At the DFT-PBEsol level, the indium orthovanadate-V(001) surface (slab thickness = 4.9 Å) shows a surface energy of 0.7 J/m².

At the DFT-PBEsol level, Co3GaGe2 (space group P6/mmm) shows a density of states within about 0.4 eV of the Fermi level of 0.890 states/eV per atom, a spin polarisation near the Fermi level of -26.18 % and a largest spin moment on one atom of 0.206 μB.

According to vdW-DF3-opt2, a neutral N self-interstitial (N_i) in rhombohedral Hf2InN (space group R3m) (simulation box of 28 atoms) has a density of states within about 0.4 eV of the Fermi level of 0.396 states/eV per atom.

According to HSEsol, the tetragonal Ti4Nb3(101) surface (space group I4/mmm) (slab thickness = 9.7 Å) has a density of states within about 0.2 eV of the Fermi level of 1.092 states/eV per atom.

According to DFT-PBEsol, the (100) surface of Rh3CuGa4 (space group I4/mmm) (6.0 Å film) has a work function of 4.7 eV.

According to HSEsol, the monoclinic La2Ni2Ga(010) surface (space group C2/c) (slab thickness = 8.2 Å) has a theoretical band gap of 0.0 eV.

At the DFT-r2SCAN level, a neutral Fe vacancy in Fe4Rh4Ni5 (space group P-1) (26-atom cell) shows a density of states within about 0.4 eV of the Fermi level of 0.753 states/eV per atom, a spin polarisation near the Fermi level of -38.86 %, a net spin moment of the cell of 36.4 μB and a largest spin moment on one atom of 3.274 μB.

At the DFT-PBEsol level, the tetragonal Mg2Sc3Cu(110) surface (space group P4/mmm) (slab thickness = 6.9 Å) (remark: doubtful) shows a density of states within about 0.2 eV of the Fermi level of 1.289 states/eV per atom.

According to DFT-PBEsol, the tetragonal TaMnPt2(100) surface (space group I4/mmm) (slab thickness = 5.8 Å) has a density of states within about 0.2 eV of the Fermi level of 0.869 states/eV per atom, a spin polarisation near the Fermi level of -7.58 % and a largest spin moment on one atom of 4.082 μB.

At the DFT-HSE06 level, the rhombohedral CaLa2P(11-20) surface (space group R-3m) (slab thickness = 6.0 Å) shows a theoretical band gap of 0.0 eV.

According to DFT-PBEsol, the monoclinic Zr6MoAg(100) surface (space group C2/m) (slab thickness = 4.7 Å) has a surface energy of 1.6 J/m².

According to WC, the orthorhombic Ba2MgP2(100) surface (space group Cmc21) (slab thickness = 8.9 Å) has an electron affinity of 1.8 eV.

According to TPSS, Cs2InCl5 (space group I4mm) (remark: doubtful: it includes the strain energy of another functional's geometry) has an energy of formation of -1.6 eV per atom.

At the HLE17 level, the monoclinic Rb2CaBr4(001) surface (space group C2/m) (slab thickness = 8.1 Å) shows a theoretical band gap of 5.0 eV.

At the r2SCAN+SOC level, W replacing Mo (WMo) in MAX-phase Mo2GaC (1-in-16 replacement) shows a density of states within about 0.4 eV of the Fermi level of 0.553 states/eV per atom.

At the DFT-r2SCAN level, a neutral Zn antisite on the Sn site (ZnSn) (site 2 of 2) in monoclinic Cd3ZnSn2O8 (space group Pm) (simulation box of 28 atoms) shows a net spin moment of the cell of 2 μB and a largest spin moment on one atom of 0.300 μB.